{"formula": "oxidative attack of H₂O₂ on the Ga–Sb bond of the GaCl₂(H₂O)–SbH₂ cluster model of GaSb in water", "case": "3 further explicit waters, etchant at 1 mol/L, an alternative to the lowest path found, one-step oxidation", "xc": "r2SCAN-D4/SMD//B3LYP-D4", "remark": "this method missed its lab check; the metal has fewer neighbors than in many solids, so may react far more easily than its film; the metal may hold too few waters; ωB97M-V's barriers on metals are below measured ones", "ΔG‡ at 25 °C (maximum rise in G from the reactants or any prior minimum) [kJ/mol]": 40.1}
{"formula": "aqueous Si–C hydrolysis by H2O in SiC or SiCO modeled as a Si(CH₂SiH₃)F₂-CH₂SiH₃ cluster", "case": "3 further explicit waters, in pure water, an alternative to the lowest path found, associative path", "xc": "LC-ωPBE-D3(BJ)/SMD//B3LYP-D4", "remark": "this method missed its lab check", "ΔG‡ at 25 °C (maximum rise in G from the reactants or any prior minimum) [kJ/mol]": 172.7}
{"formula": "Si–Si oxidation reaction between the HO₂⁻ anion and the SiH₂(OH)–SiH₂SiH₃ molecular cluster model of silicon in water", "case": "3 further explicit waters, etchant at 1 mol/L, multistep oxidation", "xc": "LC-ωPBE-D3(BJ)/SMD//B3LYP-D4", "remark": "this method missed its lab check", "ΔG‡ at 25 °C (maximum rise in G from the reactants or any prior minimum) [kJ/mol]": 44.4, "log10 of the per-bond transition state theory rate in s⁻¹ at 25 °C in 1 M etchant": 5.0}
{"formula": "aqueous cleavage of the B-O bond of B(OH)2-OPO(OH)2 (a cluster model of borophosphosilicate glass) by acid hydrolysis with H3O⁺", "case": "3 further explicit waters, etchant at 1 mol/L, an alternative to the lowest path found, associative path", "xc": "PBE0-D3(BJ)/SMD//B3LYP-D4", "remark": "this method missed its lab check; probably too high, as the hydronium must stay beside the bond", "ΔG‡ at 25 °C (maximum rise in G from the reactants or any prior minimum) [kJ/mol]": 42.1}
{"formula": "silicon–hydrogen bond cleavage by the OH⁻ ion in water for silicon modeled as a Si(SiH₃)F₂-H cluster", "case": "3 further explicit waters, etchant at 1 mol/L, associative path", "xc": "r2SCAN-D4/SMD//B3LYP-D4", "remark": "this method missed its lab check", "ΔG‡ at 25 °C (maximum rise in G from the reactants or any prior minimum) [kJ/mol]": 50.2, "log10 of the per-bond transition state theory rate in s⁻¹ at 25 °C in 1 M etchant": 4.0}
{"formula": "Si–N bond cleavage in the silicon oxynitride cluster model Si(OSiH₃)(NH₂)₂-NHSiH₃ by HF in aqueous solution", "case": "3 further explicit waters, etchant at 1 mol/L, an alternative to the lowest path found, associative path", "xc": "ωB97M-V/SMD//B3LYP-D4", "remark": "this method missed its lab check; ωB97M-V's Si-N barriers are far below those from measured etch rates", "ΔG‡ at 25 °C (maximum rise in G from the reactants or any prior minimum) [kJ/mol]": 76.5}
{"formula": "aqueous cleavage of the Si-N bond of SiCl(OH)2-NHSiH3 (a cluster model of nitride with leftover Cl) by water", "case": "3 further explicit waters, in pure water, associative path", "xc": "PBE0-D3(BJ)/SMD//B3LYP-D4", "remark": "this method missed its lab check; ωB97M-V's Si-N barriers are far below those from measured etch rates", "ΔG‡ at 25 °C (maximum rise in G from the reactants or any prior minimum) [kJ/mol]": 53.7, "log10 k (Eyring, per bond, k in s⁻¹, 25 °C, pure water)": 3.4}
{"formula": "aqueous cleavage of the Si-O bond of Si(OH)3-OH by H2O2 (keeping its O-O bond)", "case": "3 further explicit waters, etchant at 1 mol/L, associative path", "xc": "ωB97M-V/C-PCM//B3LYP-D4", "remark": "this method missed its lab check", "ΔG‡ at 25 °C (maximum rise in G from the reactants or any prior minimum) [kJ/mol]": 78.2, "log10 of the per-bond transition state theory rate in s⁻¹ at 25 °C in 1 M etchant": -0.9}
{"formula": "the aqueous oxidation of the Si-Si bond of Si(SiH3)(OH)2-SiH3 (a cluster model of silicon) by H2O2 with H3O⁺", "case": "3 further explicit waters, etchant at 1 mol/L, its parts already together, multistep oxidation", "xc": "LC-ωPBE-D3(BJ)/SMD//B3LYP-D4", "remark": "this method missed its lab check", "ΔG‡ at 25 °C (maximum rise in G from the reactants or any prior minimum) [kJ/mol]": 106.6, "log10(k_Eyring/s⁻¹) per bond at 25 °C with 1 mol/L pre-associated etchant": -5.9}
{"formula": "the aqueous cleavage of the Si-Si bond of SiH(SiH3)2-SiH3 (a cluster model of silicon) by water (helped by NH3)", "case": "3 further explicit waters, etchant at 1 mol/L, associative path", "xc": "LC-ωPBE-D3(BJ)/SMD//B3LYP-D4", "remark": "this method missed its lab check", "ΔG‡ at 25 °C (maximum rise in G from the reactants or any prior minimum) [kJ/mol]": 113.3, "log10 of the per-bond transition state theory rate in s⁻¹ at 25 °C in 1 M etchant": -7.1}
{"formula": "the aqueous cleavage of the Si-N bond of Si(NHSiH3)(NH2)2-NH2 (a cluster model of silicon nitride) by water", "case": "3 further explicit waters, in pure water, an alternative to the lowest path found, associative path", "xc": "r2SCAN-D4/SMD//B3LYP-D4", "remark": "this method missed its lab check; ωB97M-V's Si-N barriers are far below those from measured etch rates", "ΔG‡ at 25 °C (maximum rise in G from the reactants or any prior minimum) [kJ/mol]": 65.9}
{"formula": "the aqueous cleavage of the Si-H bond of Si(GeH3)3-H (a cluster model of SiGe) by water", "case": "3 further explicit waters, in pure water, associative path", "xc": "ωB97M-V/C-PCM//B3LYP-D4", "remark": "this method missed its lab check", "ΔG‡ at 25 °C (maximum rise in G from the reactants or any prior minimum) [kJ/mol]": 151.4, "log10 k (Eyring, per bond, k in s⁻¹, 25 °C, pure water)": -13.7}
{"formula": "acid hydrolysis of the Si–N bond in the silicon nitride cluster model Si(NH₂)₃-N(SiH₃)₂ by H₃O⁺ in aqueous solution", "case": "3 further explicit waters, etchant at 1 mol/L, associative path", "xc": "DLPNO-CCSD(T)/CBS//B3LYP-D4 plus ωB97M-V/SMD solvation", "remark": "this method missed its lab check; probably overstates the barrier, as another protonated group would leave first; ωB97M-V's Si-N barriers are far below those from measured etch rates", "ΔG‡ at 25 °C (maximum rise in G from the reactants or any prior minimum) [kJ/mol]": 85.8, "log10 of the per-bond transition state theory rate in s⁻¹ at 25 °C in 1 M etchant": -2.2}
{"formula": "Si–Ge scission in SiGe by F⁻(aq) with NH₄⁺(aq) (cluster model: SiH₂(GeH₃)-GeH₃)", "case": "3 further explicit waters, etchant at 1 mol/L, its parts already together, direct path with no adduct", "xc": "ωB97M-V/SMD//B3LYP-D4", "remark": "this method missed its lab check; rough, as its top isn't a saddle; a lower path may exist; ωB97M-V's barriers for Ge and SiGe are far above those from measured etch rates", "ΔG‡ at 25 °C (maximum rise in G from the reactants or any prior minimum) [kJ/mol]": 90.3, "log10(k_Eyring/s⁻¹) per bond at 25 °C with 1 mol/L pre-associated etchant": -3.0}
{"formula": "OH⁻-mediated Si–N bond breaking in the Si(NH₂)₃-NHSi(NH₂)₃ cluster model of silicon nitride in water", "case": "3 further explicit waters, etchant at 1 mol/L, associative path", "xc": "ωB97M-V/SMD//B3LYP-D4", "remark": "this method missed its lab check; ωB97M-V's Si-N barriers are far below those from measured etch rates", "ΔG‡ at 25 °C (maximum rise in G from the reactants or any prior minimum) [kJ/mol]": 72.2, "log10 of the per-bond transition state theory rate in s⁻¹ at 25 °C in 1 M etchant": 0.1, "log10 of the bimolecular Eyring rate constant per bond (L mol⁻¹ s⁻¹, 25 °C, dilute limit)": 0.1}
{"formula": "aqueous cleavage of the Si-O bond of SiF3-OB(OH)3⁻ (a cluster model of borosilicate glass) by F⁻", "case": "3 further explicit waters, etchant at 1 mol/L, an alternative to the lowest path found, associative path", "xc": "ωB97M-V/C-PCM//B3LYP-D4", "remark": "this method missed its lab check; continuum solvation is poor at so high a charge", "ΔG‡ at 25 °C (maximum rise in G from the reactants or any prior minimum) [kJ/mol]": 50.8}